DFT results

Within r²SCAN, O_i at the asymmetric 77° GB (9 $\bar{5}$ $\bar{4}$ $\bar{3}$)/($\bar{3}$ 8 $\bar{5}$ $\bar{7}$), hcp Ru (site ranked 2 of 116 from the most stable by a learned potential, 1.09 solute atoms per nm²) (remark: not checked against measurements) is found to have a segregation energy from its most stable site in bulk Ru (negative if bound) of -2.33 eV.